r²SCAN gives Y2Ni4InGe3 [P-4m2] (remark: metallic, and in good metals electrons carry most of the heat) a B/G of 2.64, a vl of 5.05 km s⁻¹, a shear wave velocity of 2.53 km s⁻¹, a mean sound speed of 2.84 km s⁻¹, a T_Debye of 332 K and a minimum lattice thermal conductivity κ_min of 0.87 W/mK.

r²SCAN predicts that La14MgAl [P4/mmm] has a number of electrons in occupied 5d states per La atom of 2.4, a La 5d-band center vs. EF (occupied states) of -0.90 eV, a number of electrons in occupied 4f states per La atom of 0.1, a La 4f-band center vs. EF (occupied states) of -0.58 eV, a number of electrons in occupied 3p states per Al atom of 2.1 and an Al 3p-band center vs. EF (occupied states) of -1.22 eV.

r²SCAN gives MgIn2GaSn2 [Ibam] a spectral width of the indefinite-permittivity range of 0.00 eV and an average interband contribution to Im(ε) in the 800–2500 nm range of 81.

r²SCAN gives La3CuO [Pnma] a ratio of absorption cross-section to particle volume for a small sphere suspended in water at wavelengths of 400 to 700 nm of 31 μm²/μm³ and a ratio of absorption cross-section to particle volume for a small sphere suspended in water at wavelengths of 700 to 1350 nm of 4.5 μm²/μm³.

r2SCAN+rVV10 predicts that Ba4WN4I2 [P21] has a number of electrons in occupied 5p states per I atom of 5.7 and an occupied I 5p band center relative to the valence band maximum of -2.69 eV.

HSE gives RbLa2CuS4 [Cmcm] a calculated band gap of 2.0 eV.

r²SCAN predicts that Li5SiP3 [Cc] has an effective hole mass parallel to b of 0.95 m0, a hole effective mass at 10° from the c axis of 2.0 m0 and a hole effective mass mh* at 10° from the (100) normal of 4.6 m0.

r²SCAN gives Ba2ZnSi [Amm2] a ratio of absorption cross-section to particle volume for a small sphere suspended in water at wavelengths of 400 to 700 nm of 18 μm²/μm³ and a ratio of absorption cross-section to particle volume for a small sphere suspended in water at wavelengths of 700 to 1350 nm of 7.3 μm²/μm³.

r²SCAN gives LiCeNi4 [F-43m] a formation energy from the elements of -0.3 eV per atom.

r²SCAN predicts that K5GaO4 [Pmmn] has a shortest Ga–O bond length of 1.90 Å and a shortest K–O bond length of 2.62 Å.

r²SCAN predicts that Ba2SrGa2Si2 [Immm] has a formation energy from the elements of -0.6 eV per atom.

r2SCAN+rVV10 gives Ba3CeScS6 [R-3c] an average Bader volume of Ba of 26.5 Å^3, an average Bader volume of Ce of 21.4 Å^3, an average Bader volume of Sc of 10.0 Å^3 and an average Bader volume of S of 31.0 Å^3.

r²SCAN gives FeNiRh6 [P4/mmm] a formation energy from the elements of 0.0 eV per atom.

r2SCAN+rVV10 gives Tl2SiSe3 [P-1] an energy spacing of the two uppermost valence bands of 0.02 eV.

r²SCAN predicts that Ca5Pt2Ag2 [Cmce] has a ρλ along the worst axis of 28.1 ×10⁻¹⁶ Ω m².

r²SCAN gives Zr5TaFe4 [P4/mmm] a shear modulus μ of 49.7 GPa, a Young's modulus E of 131 GPa, a Poisson's ratio of 0.32, a density of 8.37 g/cm^3, a bulk modulus B of 123 GPa and a universal anisotropy factor AU of 0.52.